Calculated properties

r²SCAN gives Ti5MnIr4 (space group P4/mmm) a CIE 1976 lightness of 79, a CIELAB a* of -2, a CIE b* of 1 and a C* (CIELAB color) of 2.
r²SCAN predicts that La$_8$GaAl$_2$ (space group C2/m) has a CIE 1976 lightness of 84, a CIELAB a* of 1, a CIE b* of -1 and a C* (CIELAB color) of 2.
r²SCAN gives SrAg2Sn2 (space group I4/mmm) a CIE 1976 lightness of 83, a CIELAB a* of 7, a CIE b* of 17 and a C* (CIELAB color) of 18.
r²SCAN predicts that ScCuGa2 (space group Cmcm) has a CIE 1976 lightness of 78, a CIELAB a* of 0.00, a CIE b* of 3 and a C* (CIELAB color) of 3.
r²SCAN predicts that NbPd14Ag (space group P4/mmm) has a CIE 1976 lightness of 86, a CIELAB a* of -1, a CIE b* of 5 and a C* (CIELAB color) of 5.
r²SCAN predicts that La$_7$Ru$_2$Ga$_2$ (space group Imm2) has a CIE 1976 lightness of 81, a CIELAB a* of 0.00, a CIE b* of 1 and a C* (CIELAB color) of 1.
r²SCAN predicts that Y$_4$Ag$_3$Ga (space group R$\bar{3}$m) has a CIE 1976 lightness of 72, a CIELAB a* of 1, a CIE b* of 4 and a C* (CIELAB color) of 4.
r²SCAN gives Zr$_5$CP$_3$ (space group P6$_3$/mcm) a CIE 1976 lightness of 78, a CIELAB a* of -1, a CIE b* of 6 and a C* (CIELAB color) of 6.
r²SCAN gives Co$_3$InGe$_2$ (space group P6/mmm) a CIE 1976 lightness of 75, a CIELAB a* of 0.00, a CIE b* of 5 and a C* (CIELAB color) of 5.
r²SCAN gives Nb$_2$Cr (space group I4/mmm) a CIE 1976 lightness of 83, a CIELAB a* of -1, a CIE b* of 2 and a C* (CIELAB color) of 2.
r²SCAN gives MgPt$_6$Zn (space group P4/mmm) a CIE 1976 lightness of 85, a CIELAB a* of -4, a CIE b* of 1 and a C* (CIELAB color) of 4.
r²SCAN predicts that VMn$_2$Zn (space group P4/mmm) has a CIE 1976 lightness of 77, a CIELAB a* of -3, a CIE b* of -3 and a C* (CIELAB color) of 4.
r²SCAN gives BaLaMg2Sn2 (space group P-3m1) a CIE 1976 lightness of 73, a CIELAB a* of -1, a CIE b* of -3 and a C* (CIELAB color) of 3.
r²SCAN predicts that ScZrPtZn (space group Pmmm) has a CIE 1976 lightness of 76, a CIELAB a* of 2, a CIE b* of 7 and a C* (CIELAB color) of 7.
r²SCAN gives Rh2PtZn4 (space group I4/mmm) a CIE 1976 lightness of 83, a CIELAB a* of -2, a CIE b* of 4 and a C* (CIELAB color) of 4.
r²SCAN gives Sc$_2$MoB$_6$ (space group P6/mmm) a CIE 1976 lightness of 75, a CIELAB a* of 3, a CIE b* of 0.00 and a C* (CIELAB color) of 3.
r²SCAN predicts that Sc$_3$PdAl$_3$Si$_2$ (space group P$\bar{6}$2m) has a CIE 1976 lightness of 78, a CIELAB a* of -1, a CIE b* of 3 and a C* (CIELAB color) of 3.
r²SCAN predicts that Sc4Ni3Ru (space group P4/mmm) has a CIE 1976 lightness of 68, a CIELAB a* of 6, a CIE b* of -1 and a C* (CIELAB color) of 6.
r²SCAN predicts that ScGa$_5$Al (space group P4/mmm) has a CIE 1976 lightness of 88, a CIELAB a* of 2, a CIE b* of 5 and a C* (CIELAB color) of 5.
r²SCAN gives HfNbGaC (space group P$\bar{3}$m1) a CIE 1976 lightness of 76, a CIELAB a* of 2, a CIE b* of -2 and a C* (CIELAB color) of 3.
r²SCAN gives Ca$_6$CuAg$_5$ (space group Cmmm) a CIE 1976 lightness of 85, a CIELAB a* of -3, a CIE b* of 17 and a C* (CIELAB color) of 17.
r²SCAN gives ScAuSi (space group P6$_3$mc) a CIE 1976 lightness of 78, a CIELAB a* of -1, a CIE b* of -2 and a C* (CIELAB color) of 2.
r²SCAN gives Sr$_4$Pt$_4$Si (space group P4$_2$/n) a CIE 1976 lightness of 75, a CIELAB a* of -4, a CIE b* of 7 and a C* (CIELAB color) of 8.
r²SCAN gives Ca$_3$Al$_2$ (space group C2/c) a CIE 1976 lightness of 83, a CIELAB a* of 0.00, a CIE b* of 4 and a C* (CIELAB color) of 4.
r²SCAN gives La$_3$IrIn$_3$Sn$_2$ (space group P$\bar{6}$2m) a CIE 1976 lightness of 76, a CIELAB a* of 0.00, a CIE b* of -2 and a C* (CIELAB color) of 2.
r²SCAN gives Sc$_4$IrPd$_2$Sn (space group R$\bar{3}$m) a CIE 1976 lightness of 70, a CIELAB a* of 7, a CIE b* of 6 and a C* (CIELAB color) of 9.
r²SCAN gives Au$_2$AsP$_2$ (space group C2/m) a CIE 1976 lightness of 74, a CIELAB a* of -1, a CIE b* of 1 and a C* (CIELAB color) of 2.
r²SCAN predicts that La2RhPt4Ga3 (space group P-4m2) has a CIE 1976 lightness of 79, a CIELAB a* of 0.00, a CIE b* of 8 and a C* (CIELAB color) of 8.
r²SCAN gives BaAgAlSn2 (space group I-4m2) a CIE 1976 lightness of 80, a CIELAB a* of 0.00, a CIE b* of 0.00 and a C* (CIELAB color) of 0.00.
r²SCAN predicts that Zr$_2$Pd$_3$Cu$_4$ (space group C2/m) has a CIE 1976 lightness of 76, a CIELAB a* of 0.00, a CIE b* of -2 and a C* (CIELAB color) of 2.
r²SCAN+rVV10 predicts that Th4GeTe4 (space group C2/m) has a CIE 1976 lightness of 58, a CIELAB a* of -1, a CIE b* of -7 and a C* (CIELAB color) of 7.
r²SCAN gives La$_2$MgRh$_4$Ge$_3$ (space group P$\bar{4}$m2) a CIE 1976 lightness of 76, a CIELAB a* of -5, a CIE b* of 1 and a C* (CIELAB color) of 5.